At the MS-B86bl level, rhombohedral SnSrSe2 (R-3m, no. 166) shows a harmonic mean of the directional hole effective masses of 0.371 m_e.

At the PET-OMAD-S (machine-learned potential) level, cubic In5Sr (F-43m, no. 216) (remark: without LO-TO splitting) shows an ω_max(Γ) of 171 1/cm.

According to DFT (PBEsol), trigonal W3Ti2CN4 (P3m1, no. 156) has an electron-phonon resistivity at 300 K of 33.1 uOhm cm.

According to DFT (PBEsol), tetragonal CuY3 (P4/mmm, no. 123) has an average DOS within approximately ±0.2 eV of the Fermi level of 1.343 states/eV per atom, a mean Fermi velocity ⟨vF⟩ of 2.552 10⁵ m/s, a directionally averaged bare plasma frequency of 3.552 eV, a basal-plane Drude plasma energy ħω_p of 3.988 eV, a ħω_p,c of 2.461 eV and an orientationally averaged ρλ figure of merit of 12.70 10⁻¹⁶ Ω m².

According to PET-OMat-S+D3(BJ) (machine-learned potential), rhombohedral hafnium diselenide (R-3m, no. 166) (under 1 GPa) has a V/N of 24.2 Å³/atom.

At the DFT (r2SCAN) level, orthorhombic Nb2TaAsSb2 (Imm2, no. 44) shows a lowest zone-center optical phonon frequency (negative if imaginary) of 38.67 1/cm.

At the PET-OMat-S (machine-learned potential) level, trigonal Ga2LaSi2 (P-3m1, no. 164) shows a V/N of 22.1 Å³/atom.

At the optB88-vdW level, triclinic seleninyl fluoride (P1, no. 1) (under 1 GPa) shows a calculated direct band gap of 3.928 eV.

At the r2SCAN+rVV10 level, Nb2IrCo3 (R-3m) (on the lattice of Zr2IrCo3) shows a magnetization M of 0.96 μ_B/atom.

At the SG4 level, orthorhombic AlKS2 (Ama2, no. 40) (remark: doubtful) shows a harmonic mean of the directional hole effective masses of 2.094 m_e.

According to r2SCAN+rVV10, monoclinic AuNi4 (C2/m, no. 12) has a V/N of 12.1 Å³/atom.

According to DFT (PBEsol), ThSi2-type YSi2 (I41/amd) (+1.5% biaxial strain in the (110) plane) has an average DOS within approximately ±0.2 eV of the Fermi level of 0.397 states/eV per atom, a strain energy per atom of 4.782 meV/atom and a ⟨σ∥⟩ (tension positive) of 2.685 GPa.

At the DFT (PBEsol) level, KCuTe (Cmcm) shows a static dielectric constant ε0 of 6.4.

At the r2SCAN+rVV10 level, rhombohedral Ni2PtSi4 (R-3m, no. 166) shows an average DOS within approximately ±0.2 eV of the Fermi level of 0.255 states/eV per atom.

At the DFT (PBEsol) level, hexagonal NbTaTe2 (P-62m, no. 189) shows a B0 of 137 GPa.

According to rigid-ion Morse (force field), α-PbO2-type tin dioxide (Pbcn, no. 60) (under +3.6% shear between [010] and [100]) has a strain energy per atom of 6.516 meV/atom and a shear component of the stress tensor of 4.874 GPa.

According to DFT (r2SCAN), tetragonal Au4Nb (I4/m, no. 87) (-0.8% strain applied along the [001] axis) has a unit cell dimension a of 6.430 Å, a length of lattice vector c of 4.204 Å, a ρ of 16.83 g/cm3, an average distance from each atom to its closest neighbor of 2.854 Å, a shortest bond length from Au to its first coordination sphere of 2.852 Å and a maximum first-shell Au–neighbour separation r_max of 2.964 Å.

At the hybrid DFT (HSE06) level, cubic IrMn3 (Pm-3n, no. 223) (remark: not the ground state) shows a lowest zone-center optical phonon frequency (negative if imaginary) of 58.53 1/cm.

At the DFT (r2SCAN) level, orthorhombic Al2CoY (Cmcm, no. 63) (+1.5% [100] uniaxial strain, lateral dimensions fixed) shows a lowest zone-center optical phonon frequency (negative if imaginary) of 110.7 1/cm.

According to Stillinger-Weber (force field), Cd2Zn3Te5 (R3m) has a VRH shear modulus G of 20.64 GPa, an E_VRH of 54.34 GPa, a stiffness matrix element C11 of 84.32 GPa, a stiffness matrix element C12 of 37.96 GPa, a stiffness matrix element C13 of 31.63 GPa and a stiffness matrix element C33 of 75.23 GPa.

At the rVV10 level, rhombohedral Ge2Bi2STe4 (R3m, no. 160) shows a B0 of 33 GPa.

According to RPA@r2SCAN, rhombohedral NbSi3C4 (R3m, no. 160) has a ΔEf of -0.08 eV per atom.

According to BLYP, tetragonal CoFeNb10 (I4/mmm, no. 139) (remark: doubtful: it includes the strain energy of another functional's geometry) has a formation energy referenced to the P4/mmm phases of Nb5Fe and Nb5Co of -1.272 meV/atom.

According to DFT-LDA, GaAlPSb (P-4m2) has a harmonic mean of the directional hole effective masses of 0.142 m_e.

According to HISS+SOC, monoclinic Ga2Ag2STe3 (C2, no. 5) has a calculated direct band gap of 1.675 eV, a harmonic mean of the directional hole effective masses of 0.247 m_e, a VRH shear modulus G of 20.19 GPa, an E_VRH of 53.49 GPa, a Hill-averaged Poisson ratio of 0.325 and a longitudinal sound velocity vl (polycrystalline) of 3.689 km s⁻¹.

According to B3LYP, cubic barium aluminum tantalate (Fm-3m, no. 225) has a calculated band gap Eg of 5.46 eV.

According to hybrid DFT (HSE06), monoclinic AuAg2Cs3Cl6 (C2/m, no. 12) has a V/N of 50.2 Å³/atom.

According to hybrid DFT (HSE06), hexagonal Sc2AsTe (P63/mmc, no. 194) ((0001)-plane biaxial strain: -3%) has a calculated band gap Eg of 0.00 eV.

At the DFT (r2SCAN) level, VTa3Nb2C6 (P3m1) (on the lattice of HfTa3Nb2C6) shows an average distance from each atom to its closest neighbor of 2.237 Å and an average distance from the V site to its 6 nearest neighbors of 2.192 Å.

According to DFT (r2SCAN), cubic dicalcium stannide (-1% strain applied along the [001] axis) has a V/N of 35.7 Å³/atom.

At the DFT (PBEsol) level, hexagonal LiAgNaSb (P63mc, no. 186) ((0001)-plane biaxial strain: +0.5%) shows a V/N of 21.5 Å³/atom.

At the SCAN level, RbLiSe (P4/nmm) (on the lattice of KLiSe) shows a calculated band gap Eg of 3.32 eV.